a free-standing (001) film of 6 cation layers cut from polar orthorhombic (Pca21) ZrO2, polar axis c, with 1 × (F⁻ added on the positive face and H⁺ added on the negative face) per 27 Å² cell by HSE06 on r2SCAN+rVV10 geometries (remark: this method missed its lab check; sensitive to the arrangement of H; the k-mesh can miss a band edge) → ionisation potential from the bulk valence band maximum at the positively polarised face 7.32 eV, ionization energy (IE) from the bulk VBM at the face with negative polarization charge 7.51 eV
free-standing (110) slab of tetragonal (P42/nmc) HfO$_2$ with 6 cation layers, indexed on a 3.6 × 3.6 × 5.2 Å cell, at -3% biaxial strain, bare by r2SCAN+rVV10 (remark: not checked against measurements; it may have no barrier to the lower form; only metastable; the k-mesh can miss a band edge) → energy from the valence band maximum to the vacuum level (average of both surfaces) 7.93 eV, electron affinity averaged over both surfaces 3.69 eV, computed band gap (counting any surface states) 4.24 eV